Computed values

compound	space group	case	functional	remark	orientationally averaged effective hole mass (harmonic average) [mₑ]
Pb5SnS3Te3	P3m1, no. 156	-	DFT-PBEsol	doubtful: the gap is so narrow that the bands may be inverted	0.141
Sb4Ta2O11	P-1, no. 2	ε_biax = +3% in the (001) plane	AK13	-	2.417
C4Cl6Ge2O4Ru	P21/c, no. 14	P = 1 GPa	optB88-vdW	doubtful	3.831
GaNbO4	C2/m	-	DFT-PBEsol	doubtful	2.387
cubic boron monoarsenide	F-43m, no. 216	-	DFT-r2SCAN	-	0.218
SnPt2Se6	C2/m, no. 12	under uniaxial strain of +1% in the [010] direction	DFT (LDA)	-	0.399
H8P2ClF	F-43m	-	DFT-r2SCAN	doubtful	1.669
Pb4MgS3Se2	I4mm	+3% shear strain between [100] and [001]	r2SCAN+rVV10	doubtful: the cells may differ in a second way, such as a distortion that only some of them made, so their differences needn't come from the stated change	0.282